Calculations on Mg6ZnAl (C2/m) with DFT (r2SCAN) yield a DOS within ~0.4 eV of E_F of 0.353 states/eV per atom.
Calculations on Pd4Ag5 (C2/m) with DFT-PBEsol yield a DOS within ~0.4 eV of E_F of 0.506 states/eV per atom.
With TM, we obtain for the neutral Te self-interstitial (Te_i) in Pd2Te3 (P-3m1) (periodic cell with 30 atoms) a DOS within ~0.4 eV of E_F of 0.538 states/eV per atom.
Calculations on a neutral Pt antisite on the Pd site (Pt_Pd) in PtPdAl (Pnma) (periodic cell with 24 atoms) with DFT-PBEsol yield a DOS within ~0.4 eV of E_F of 0.341 states/eV per atom.
With DFT-PBEsol, we obtain for Sr2MgIr3Sb4 (P-4m2) a DOS within ~0.4 eV of E_F of 0.515 states/eV per atom.
Calculations on Ta incorporated on the Ti sublattice (Ta_Ti) (site 3 of 3) in HfNbTi3C5 (R3m) (substituted fraction x = 1/12) with r2SCAN+SOC yield a DOS within ~0.4 eV of E_F of 0.224 states/eV per atom.
Calculations on ordered Nb3Se0.25S0.75 (Fm-3) with GFN1-xTB (tight binding) yield a DOS within ~0.4 eV of E_F of 2.432 states/eV per atom.
With DFT-PBEsol, we obtain for SrAg2GaGe (I4mm) a DOS within ~0.4 eV of E_F of 0.400 states/eV per atom.